DFT results

Rb₄HfTe₄ (I-42m) by MS-PBEl (remark: doubtful) -> conduction-band effective mass 1.31 m_0
NaInHfF6 (P312), +2% biaxial strain in the (10-10) plane by BLYP -> conduction-band effective mass 0.75 m_0
HfS₃ (P2₁/m), -1.5% strain applied along the [100] axis by rev-vdW-DF2 -> conduction-band effective mass 0.65 m_0
α-rhombohedral B, (11-20) in-plane biaxial strain of +0.8% by optB88-vdW -> conduction-band effective mass 0.70 m_0 [measured: unstrained B (β-rhombohedral, R-3m): electron mass 4.5 m_e]
BaSr2O3 (C2/m) by r2SCAN (remark: doubtful) -> conduction-band effective mass 0.52 m_0
RbAu₂PSe₄ (I222) by rev-vdW-DF2 -> conduction-band effective mass 0.35 m_0
C4H10N2O4 (Pccn), +2% biaxial strain in the (010) plane by r2SCAN+D3(BJ) -> conduction-band effective mass 2.90 m_0
B₇As₃Sb₄ (R3), -3.6% equibiaxial strain in (0001), other strain components zero by HSE06 -> conduction-band effective mass 0.32 m_0
ZrGeO₄ (Cm) by PBEsol (remark: doubtful: two programs disagree under PBEsol) -> conduction-band effective mass 0.60 m_0
monoclinic benzene (C6H6) (P21/c), +3% biaxial strain in the (001) plane by r2SCAN+D3(BJ)-ATM -> conduction-band effective mass 1.44 m_0
Pb₃ZnS₄ (R-3m) by HSE06 -> conduction-band effective mass 0.27 m_0
Hg3Ga2O6 (R-3c) by TASK -> conduction-band effective mass 0.66 m_0
Mg4Mo3WN8 (Imm2), -3% biaxial strain in the (001) plane by r2SCAN -> conduction-band effective mass 0.57 m_0
Ag2Mo2O7 (P-1), +2% biaxial strain in the (100) plane, other dimensions held by HSE06 -> conduction-band effective mass 1.97 m_0
Cs4RbCuSb2 (R-3m) by GLLB-SC -> conduction-band effective mass 0.26 m_0
ordered CoPTe₀.₆₂₅Se₀.₃₇₅ (P1), (001) in-plane biaxial strain of -3% by r2SCAN -> conduction-band effective mass 1.38 m_0